DFT results

Calculations on NiCuAg (Cmcm, no. 63) with DFT-PBEsol yield an energy of mixing from NiCu2 and NiAg2 in the I4/mmm structure of 50.79 meV/atom.
Calculations on a sheet of SnGeSeTe (Pmc21) (1 layer) with rev-vdW-DF2 yield a mean distance to the nearest neighbour of 2.720 Å, a height between the outermost atoms of 2.780 Å, a lattice constant a of 4.201 Å and a lattice constant b of 4.660 Å.
With DFT-PBE, we obtain for a sheet of NiPSe2S (remark: not the ground state) a largest spin moment on one atom of 1.161 μB.
With DFT-PBEsol, we obtain for ZrTiSiGe (P21/m, no. 11) a lattice constant a of 5.204 Å, a lattice constant b of 3.708 Å, a lattice constant c of 7.292 Å, a density of 6.053 g/cm³, a mean distance to the nearest neighbour of 2.562 Å and a β of the conventional cell of 110.7 °.
With PBE+D3, we obtain for the (110) Rb2Se3 surface (Cmc21, no. 36) (film thickness 12.5 Å) an ionization energy of 3.61 eV.
With DFT-r2SCAN, we obtain for the (11-20) surface of PbHgS2 (R3m) (8.2 Å film) a calculated smallest direct gap of 1.876 eV.
Calculations on a neutral Sc vacancy in ScCu2AlO4 (P-3m1) (32-atom cell, from the pure elements) with MACE-MPA-0 (machine-learned potential) yield a defect formation energy of 9.47 eV.
With DFT-PBE, we obtain for the (100) GaIn2PAs2 surface (I-4m2, no. 119) (film thickness 6.3 Å) a calculated smallest direct gap of 0.823 eV.
With DFT-r2SCAN, we obtain for a tin-on-germanium substitution (site 3 of 4) in Ge4Si3C (P3m1, no. 156) (substituted fraction x = 1/16) a density of states within about 0.4 eV of the Fermi level of 0.103 states/eV per atom.
Calculations on a neutral missing aluminum atom in PdAl2 (Fm-3m, no. 225) (Al-rich environment, 48 atoms per supercell) with DFT-r2SCAN (remark: doubtful) yield a defect formation energy of 2.18 eV.
With DFT-PBEsol, we obtain for the (11-20) B2AsSb surface (R3m, no. 160) (film thickness 5.3 Å) a surface energy of 1.37 J/m2.
Calculations on an iron-on-cobalt substitution in CoNiAl2 (P4/mmm, no. 123) (with 12.5% iron) with DFT-PBE yield a density of states within about 0.4 eV of the Fermi level of 0.503 states/eV per atom, a spin polarisation near the Fermi level of 4.48 %, a net spin moment of the cell of 5.721 μB and a largest spin moment on one atom of 0.733 μB.
With DFT-HSE06, we obtain for a sheet of ZrSnS4 (P2/m) (2 layers) an ionization energy of 7.22 eV.
Calculations on a neutral Hf-on-Zr antisite in HfZrC2 (R-3m) (28-atom cell, from the pure elements) with WC (remark: doubtful: it includes the strain energy of another functional's geometry) yield a defect formation energy of -0.12 eV.
Calculations on the (11-20) InGaAlAs3 surface (P3m1, no. 156) (film thickness 4.1 Å) with revPBE yield an ionization energy of 5.14 eV.
With DFT (LDA), we obtain for a neutral Mo-on-P antisite in NiMoP2 (P63/mmc) (32-atom cell) a density of states within about 0.4 eV of the Fermi level of 0.388 states/eV per atom.
With DFT-PBEsol, we obtain for a sulfur-on-phosphorus substitution (site 3 of 4) in Ga3Al2NP4 (R3m, no. 160) (with 6.25% sulfur) (remark: doubtful) a net spin moment of the cell of 0.300 μB and a largest spin moment on one atom of 0.023 μB.
With DFT-PBEsol, we obtain for Ta2AsPO10 (C2, no. 5) a mean electron mass of 0.89 m_e.
Calculations on the (11-20) ordered Sc0.75Al0.25N surface (R-3m, no. 166) (film thickness 6.2 Å) with DFT-r2SCAN yield a mean distance to the nearest neighbour of 2.000 Å, a distance between the film's outermost nuclei of 4.635 Å and a shortest distance between two atoms of 1.874 Å.
With DFT-PBE, we obtain for a silver-on-copper substitution in PtCuAl4 (P4/mmm, no. 123) (substituted fraction x = 1/4) (remark: doubtful: it includes the strain energy of another functional's geometry) a substitution energy of 0.44 eV.
Calculations on SnSi (F-43m) with DFT-r2SCAN yield an elastic Debye temperature of 332.7 K.
With DFT-PBEsol, we obtain for the (110) Ti2HfCN2 surface (I4/mmm, no. 139) (film thickness 6.6 Å) a work function of 3.07 eV.
As measured, bulk SnS2 (CdI2 type, P-3m1) has a smallest direct gap of 2.88 eV (single crystal, forbidden direct transitions, optical absorption). With PBE+D3(BJ), we obtain for a two-dimensional (2D) nanosheet of berndtite (stannic sulfide) (P-3m1, no. 164) (5-layer stack) a calculated smallest direct gap of 1.664 eV.
With DFT (LDA), we obtain for the (001) m-hafnium(IV) oxide surface (film thickness 10.3 Å) an ionization energy of 7.42 eV.
Calculations on the (110) surface of antifluorite Li2Se (Fm-3m) (12.8 Å film) with MS2 yield a calculated smallest direct gap of 3.663 eV.
Calculations on the (111) alpha-dilithium oxide surface (film thickness 7.9 Å) with RPBE yield an ionization energy of 3.70 eV.
Calculations on a bismuth-on-tantalum substitution in 1T-tantalum disulphide (with 25% bismuth) with r²SCAN+D3(BJ) yield a lattice constant a of 3.581 Å, a lattice constant c of 5.792 Å, a mean distance from the doped site to its 6 nearest neighbours of 2.683 Å and a change in volume per atom of 10.82 %.
Calculations on Mg2Cd2SeS3 (Cm) with DFT-PBEsol yield a mean distance from S to its 4 nearest neighbours of 2.498 Å and a mean distance from Se to its 4 nearest neighbours of 2.567 Å.
In experiments on NiO (R-3m), the ordered moment is 2 μB (rhombohedral, for Ni, neutron diffraction). With PBE+U, we obtain for nickelous oxide (R-3m, no. 166) a largest spin moment on one atom of 1.698 μB.
Calculations on a gold-on-copper substitution in YCu2Er (Fm-3m, no. 225) (substituted fraction x = 1/16) with DFT-PBEsol yield a lattice constant a of 6.849 Å, a mean distance from the doped site to its 8 nearest neighbours of 2.997 Å and a change in volume per atom of 1.080 %.
Calculations on metallic silver (R-3m, no. 166) with PW91 yield a density of states within about 0.2 eV of the Fermi level of 0.277 states/eV per atom and a mean Fermi velocity of 13.60 10⁵ m/s.
With DFT-PBE, we obtain for the (010) TiMoP2 surface (Imm2, no. 44) (film thickness 6.6 Å) a density of states within about 0.2 eV of the Fermi level of 0.750 states/eV per atom.